DFT results

Task: estimate the r2SCAN+U shifted to the HSE06 gap result for ZnFeP2O7 (P-1).
Answer: direct absorption onset at α = 1 μm⁻¹ 5.53 eV, calculated E_onset − Eg 1.42 eV, direct absorption onset at α = 10 μm⁻¹ 6.58 eV, direct contribution to the absorption coefficient at 589 nm 0.00 per μm and ideal PCE at 0.5 μm absorber thickness (direct transitions only) 0.0 %

Q: What does r2SCAN give for Y2NiCu4Ga3 (P-4m2, tetragonal)?
A: The ΔHf is -0.38 eV atom⁻¹.